rev-vdW-DF2 predicts that Rh(acac)(cod) adsorbed on Rh(111) precovered with 4.5 C2H5 per nm² (1.57 nm² cell, acac: acetylacetonate, cod: 1,5-cyclooctadiene) has a length of the longest C-C bond within the adsorbed species of 1.54 angstrom, a d(Rh–O) in the adsorbate of 2.05 angstrom, a d(C–O) in the adsorbate of 1.28 angstrom and a longest intra-adsorbate Rh-C bond length of 2.12 angstrom.
rev-vdW-DF2 gives Ti(CH2)(CH3)Cp2 adsorbed on Si/Ti-terminated Ti5Si3(0001) (remark: a bond is so stretched that an adsorbate may be little more than its pieces; the program warned about an electronic state; an adsorbate's ring lies on the surface, and has nearly left its metal) a length of the longest C-C bond within the adsorbed species of 1.55 angstrom.
rev-vdW-DF2 gives Ni(acac)2 adsorbed on Ni/Si-terminated NiSi(010) (axes b < a < c) (acac: acetylacetonate) a length of the longest C-C bond within the adsorbed species of 1.53 angstrom, a longest intra-adsorbate C-O bond length of 1.43 angstrom and a longest intra-adsorbate Ni-O bond length of 2.19 angstrom.